Simulation summary

r²SCAN gives dolomite CaMgC2O6 in R-3, no. 148 (remark: doubtful) a directionally averaged hole effective mass (harmonic mean) of 4.093 m_e.
r²SCAN predicts that tetragonal manganese disulfide in P42/mnm, no. 136 (remark: doubtful: it includes the strain energy of another functional's geometry) has a formation energy from the elements of -0.53 eV atom⁻¹. In experiments on MnS2 (hauerite, Pa-3), the formation enthalpy is -223.8 kJ/mol, or -0.7732 eV/atom (298 K).
r²SCAN predicts that cubic Hf4Ta4Ti7Mn in P-43m, no. 215 has a V/N of 18.1 Å^3/atom.
HSE predicts that hexagonal AlB2N3 in P63/m, no. 176 has an electron effective mass m* of 0.42 m_e.
HSEsol predicts that tetragonal germanium diselenide in P41212, no. 92 has a calculated direct band gap of 2.337 eV. Experimentally, GeSe2 (P21/c) has a band gap of 2.5 eV (crystalline).
WC gives Cs2Sb2TeSe3 in P1 a calculated direct band gap of 1.568 eV.
r²SCAN predicts that orthorhombic Eu2BiSb2 in Immm, no. 71 (+2% uniaxial deformation along [010]) has a magnetic moment of 2.72 μB per atom.
HSE gives tetragonal Ti4CoCu3 in I4mm, no. 107 (+1.6% equibiaxial strain in (001)) a calculated E_gap of 0.00 eV.
SOGGA gives tetragonal Ni5FeCo4 in P4/mmm, no. 123 (keeping the Mn5FeCo4 lattice) an electronic density of states near the Fermi level (within about 0.2 eV) of 1.781 states/eV per atom, an electron spin polarization in an energy window around EF of -78.48 % and a maximum local spin moment of 2.784 Bohr magnetons.
PET-OMat-S (machine-learned potential) predicts that rhombohedral Fe6IrSi in R-3m, no. 166 has a C44 of 61.79 GPa, a Hill-averaged Poisson ratio of 0.293, a speed of sound (longitudinal, polycrystalline) of 5.099 km s⁻¹, a shear sound speed (polycrystalline) of 2.761 km s⁻¹ and a ΘD (elastic) of 402.3 K.
GGA-PBEsol gives AgBa2Fe2N3 in Cc a magnetic moment of 0.00 μB per atom.
HSE predicts that tetragonal bismuth oxytelluride in I4/mmm, no. 139 (remark: doubtful) has a calculated E_gap of 0.39 eV.
HSE gives trigonal Ca3Au2Zn2Sb4 in P-3m1, no. 164 (-2.4% equibiaxial strain in (0001)) a calculated E_gap of 0.00 eV.
GGA-PBEsol predicts that orthorhombic Mn3FeCo2Ni6 in Pmm2, no. 25 (+1% equibiaxial strain in (001)) has a lattice parameter a of 3.580 Å, a length of lattice vector b of 4.952 Å, a unit-cell parameter c of 7.367 Å, a volumetric mass density of 8.783 g/cc, a mean NN distance of 2.424 Å and a shortest Co nearest-neighbour distance of 2.373 Å.
PBEsol0 predicts that O1-NiO2 in P-3m1 (-0.8% uniaxial strain along [1-100]) has a calculated E_gap of 3.49 eV.
evGW0@r2SCAN gives monoclinic C2H6Zn in P21/c, no. 14 a calculated E_gap of 6.96 eV.
rev-vdW-DF2 predicts that trigonal Sc3TeS2 in P-3m1, no. 164 (-2.25% equibiaxial strain in (0001)) has an electronic density of states near the Fermi level (within about 0.4 eV) of 0.573 states/eV per atom, a strain-induced change in total energy of 8.708 meV atom⁻¹ and a mean biaxial stress (tension positive) of -2.864 GPa.
LDA predicts that trigonal Sc3TiSn2N2 in P3m1, no. 156 (remark: doubtful: it includes the strain energy of another functional's geometry) has a formation energy from the elements of -1.52 eV atom⁻¹.
r²SCAN predicts that cubic Sr2NiTaO6 in Fm-3m, no. 225 (without spin polarization) has a V/N of 12.0 Å^3/atom.
SCAN+rVV10 gives monoclinic C2N4O4S3 in C2/c, no. 15 (at 4.5 GPa) a directionally averaged hole effective mass (harmonic mean) of 1.913 m_e.
GGA-PBEsol predicts that orthorhombic MnMoPtNi in Pmmm, no. 47 (keeping the VMoPtNi lattice) (remark: doubtful) has an electronic density of states near the Fermi level (within about 0.2 eV) of 0.806 states/eV per atom, a mean Fermi speed of 2.643 10⁵ m/s, an electron spin polarization in an energy window around EF of -25.64 % and a maximum local spin moment of 2.153 Bohr magnetons.
r2SCAN+rVV10 predicts that RbCuF6 in R-3 has a V/N of 13.8 Å^3/atom.
G0W0+BSE gives monoclinic Zn2Sb2O7 in C2/m, no. 12 (+2.4% uniaxial deformation along [001]) a refractive index n at 589 nm with electron-hole interaction of 1.865.
EAM (force field) predicts that monoclinic Co2PdFe2 in C2/m, no. 12 has a bulk modulus of 191 GPa.